Computed values

r2SCAN meta-GGA gives titanium tungsten tantalum silicide (TiW2TaSi4) [Pmm2] an E_f of -0.18 eV atom⁻¹.
PET-MAD-S 1.6 (machine-learned potential) gives AuZn5 intermetallic [Amm2] an E_f of -0.10 eV atom⁻¹.
PET-OMat-S (machine-learned potential) predicts that Ti4CuAl [P4/mmm] has an E_f of -0.20 eV atom⁻¹.
r2SCAN meta-GGA predicts that Co2Pt2Ni3Al7 [P4/mmm] has an E_f of -0.72 eV atom⁻¹.
optPBE-vdW predicts that NiAu2Sn4 intermetallic [R-3m] (remark: doubtful: it includes the strain energy of another functional's geometry) has an E_f of -0.11 eV atom⁻¹.
GGA-PBEsol predicts that Ag2CoAl3 intermetallic [P4/mmm] has an E_f of -0.25 eV atom⁻¹.
HSE06 hybrid DFT gives K3NbO2SeS [Cmc21] an E_f of -1.83 eV atom⁻¹.
PET-OMat-S (machine-learned potential) gives Mg3Pb3Se5Te [P3m1] an E_f of -0.77 eV atom⁻¹.
GGA-PBEsol gives Mn2HgS2Te [I-4m2] (remark: not the ground state) an E_f of -0.14 eV atom⁻¹.
DFT-LDA predicts that TaTi7N4 [P3m1] (remark: doubtful: it includes the strain energy of another functional's geometry) has an E_f of -1.51 eV atom⁻¹.
r2SCAN meta-GGA gives AcAuTeO6 [P312] (remark: doubtful: the cells may be in different spin or electronic states, so their differences needn't come from the stated change) an E_f of -1.55 eV atom⁻¹.
PET-OMat-S+D3(BJ) (machine-learned potential) gives ordered GaTe0.5Se0.5 [P-6m2] an E_f of -0.41 eV atom⁻¹.
r2SCAN+SOC gives Sr2PtAg intermetallic [R3m] (remark: doubtful: it includes the strain energy of another functional's geometry) an E_f of -0.46 eV atom⁻¹.
PET-OMat-S+D3(BJ) (machine-learned potential) predicts that Mg8SeTe7 [Pmm2] has an E_f of -0.85 eV atom⁻¹.
RPA@r2SCAN gives RbCN [R3m] an E_f of -0.41 eV atom⁻¹. Experimentally, RbCN (Fm-3m) has a formation enthalpy of -117 kJ/mol, or -0.404 eV/atom (298.15 K).
GGA-PBEsol predicts that zirconium chromium niobium carbide (ZrCrNb2C4) [C2/m] has an E_f of -0.45 eV atom⁻¹.